According to HSE06 on r²SCAN+rVV10 geometries, an antiparallel bilayer of SnSe2 on HfSe2 in AbC BaC stacking (sites lettered from the bottom, anions in capitals, strained to a common lattice) (remark: not checked against measurements) has a calculated band gap of 1.2 eV. According to HSE06 on r²SCAN+rVV10 geometries, polar orthorhombic (Pca21) Hf0.5Zr0.5O2 with uncompensated vacancies on 1.56% of the O sites ((111) film at -2% biaxial strain, one quasi-random Hf16Zr16O63 cell) (remark: not checked against measurements) has a calculated band gap (counting any defect levels) of 2.4 eV. At the HSE06 level, tetragonal (P42/nmc) Hf0.5Zr0.5O2 with Nd on 18.8% of the cation sites and compensating vacancies on 4.69% of the O sites (stress-free, one quasi-random Hf13Zr13Nd6O61 cell) (remark: not checked against measurements; the tetragonal cell is distorted, and is tetragonal only on average; nearer to cubic than to tetragonal; 4f levels left out) shows a calculated band gap (counting any defect levels) of 5.4 eV. According to PBEsol, rutile-phase TiO2 ((111) film at 0% biaxial strain, space group I212121) (remark: not checked against measurements; its symmetry isn't settled) has a calculated band gap of 1.9 eV. At the r²SCAN level, a Ga2Se3 monolayer in the α-In2Se3 structural family (at +2% biaxial strain, relaxed from a polar start, fourfold metal below and sixfold above) (remark: not checked against measurements; another form is lower than the polar one) shows a calculated band gap of 1.3 eV. At the HSE06 on r²SCAN+rVV10 geometries level, HfO2 in the tetragonal P42/nmc structure with La replacing 18.8% of the cations, charge-balanced by vacancies on 4.69% of the O sites (stress-free, one quasi-random Hf26La6O61 cell) (remark: not checked against measurements; the tetragonal cell is distorted, and is tetragonal only on average) shows a calculated band gap (counting any defect levels) of 5.5 eV. At the PBEsol level, Sc-doped layered hexagonal AlN (27.1% of cation sites, layers held flat) (clamped to the wurtzite phase's (0001) plane at -1% biaxial strain, one quasi-random Al35Sc13N48 cell) (remark: the same calculation in HSE06 missed its lab check) shows a calculated band gap (counting any defect levels) of 1.6 eV. At the HSE06 on r²SCAN+rVV10 geometries level, Sn-doped monoclinic HfO2 (P21/c) with 37.5% of cation sites substituted (stress-free, one quasi-random Hf20Sn12O64 cell) (remark: not checked against measurements; the monoclinic phase is strongly distorted) shows a calculated band gap (counting any defect levels) of 4.9 eV. At the HSE06 on r²SCAN+rVV10 geometries level, wurtzite ZnO with Li on 16.7% of the cation sites and B on 16.7% of the cation sites (stress-free, one quasi-random Zn32Li8B8O48 cell) (remark: this method missed its lab check) shows a calculated band gap (counting any defect levels) of 3.0 eV. At the HSE06 on r²SCAN+rVV10 geometries level, a 6-layer stack of InSe in AbbA BccB CaaC AbbA BccB CaaC stacking (sites lettered from the bottom, anions in capitals) (remark: not checked against measurements) shows a calculated band gap of 1.4 eV. At the r²SCAN level, ZrO2 in the tetragonal P42/nmc structure with La replacing 6.25% of the cations, charge-balanced by vacancies on 1.56% of the O sites (clamped to the polar phase's (001) plane at -2% biaxial strain, in its own lowest orientation, one quasi-random Zr30La2O63 cell) (remark: not checked against measurements; the tetragonal cell is distorted, and is tetragonal only on average) shows a calculated band gap (counting any defect levels) of 4.5 eV. At the LDA level, a 4-layer stack of MoSe2 in AbA BcB CaC AbA stacking (sites lettered from the bottom, anions in capitals) (remark: not checked against measurements) shows a calculated band gap of 0.8 eV. At the HSE06 level, the tetragonal polymorph of ZrO2 (P42/nmc) with silicon replacing 6.25% of the host cations (stress-free, one quasi-random Zr30Si2O64 cell) (remark: not checked against measurements; the tetragonal cell is distorted, and is tetragonal only on average) shows a calculated band gap (counting any defect levels) of 5.8 eV. According to HSE06 on r²SCAN+rVV10 geometries, Ga-substituted wurtzite Al0.75Sc0.25N (16.7% cation-site substitution) ((0001) film at +1% biaxial strain, one quasi-random Al28Sc12Ga8N48 cell, uniform polarization reversal through the layered hexagonal structure) has a calculated band gap (at the transition state) of 3.0 eV. At the HSE06 on r²SCAN+rVV10 geometries level, (Y + V)-doped rutile TiO2 (8-f.u. cell, Ti sites substituted with 1 Y and 1 V) (lowest arrangement found, stress-free, space group Cm) (remark: not checked against measurements; functionals give different forms of the rutile cell) shows a calculated band gap of 3.4 eV. At the HSE06 level, In/Ta co-substituted HfO2 (monoclinic, P21/c) with cation fractions of 3.12% and 3.12%, respectively (stress-free, one quasi-random Hf30InTaO64 cell) (remark: not checked against measurements) shows a calculated band gap (counting any defect levels) of 5.3 eV. According to r²SCAN+rVV10, a 5-layer stack of MoS2 in AbA BcB CbC BcB CbC stacking (sites lettered from the bottom, anions in capitals) (remark: not checked against measurements) has a calculated band gap of 1.1 eV. According to HSE06 on r²SCAN+rVV10 geometries, perovskite (SrTiO3)_4 containing 3 substitutional Ba at Sr positions (lowest arrangement found, (001) film at -1% biaxial strain, space group Pm) (remark: not checked against measurements; functionals give different space groups; for one orientation of the dopants) has a calculated band gap of 3.4 eV. According to HSE06 on r²SCAN+rVV10 geometries, the tetragonal polymorph of HfO2 (P42/nmc) with cerium replacing 6.25% of the host cations (clamped to the polar phase's (111) plane at +3% biaxial strain, in its own lowest orientation, one quasi-random Hf30Ce2O64 cell) (remark: not checked against measurements; the tetragonal cell is distorted, and is tetragonal only on average) has a calculated band gap (counting any defect levels) of 4.0 eV. At the rev-vdW-DF2 with spin-orbit coupling level, a 5-layer stack of WS2 in AbA BaB CbC BaB AbA stacking (sites lettered from the bottom, anions in capitals) (remark: not checked against measurements) shows a calculated band gap of 1.0 eV. At the HSE06 on r²SCAN+rVV10 geometries level, wurtzite GaN with Zn on 12.5% of the cation sites and Ti on 12.5% of the cation sites (stress-free, one quasi-random Ga36Zn6Ti6N48 cell, uniform polarization reversal through the layered hexagonal structure) shows a calculated band gap (at the transition state) of 2.4 eV. At the HSE06 on r²SCAN+rVV10 geometries level, polar orthorhombic (Pca21) ZrO2 with Ti on 6.25% of the cation sites ((111) film at +2% biaxial strain, one quasi-random Zr30Ti2O64 cell, uniform polarization reversal with the polar and spacer layers swapping roles) shows a calculated band gap (at the transition state) of 4.9 eV. At the r²SCAN+rVV10 level, perovskite SrTiO3 with 1 Hf for Ti in 4 formula units ((110) film at 0% biaxial strain, space group P1) (remark: not checked against measurements; for one orientation of the dopants) shows a calculated band gap of 2.6 eV. At the HSE06 on r²SCAN+rVV10 geometries level, cubic (B1) Al0.67Sc0.33N with 6.25% Be on the cation sublattice and 2.08% compensating vacancies on the N sublattice (stress-free, one quasi-random Al29Sc16Be3N47 cell) (remark: this method missed its lab check) shows a calculated band gap (counting any defect levels) of 2.4 eV.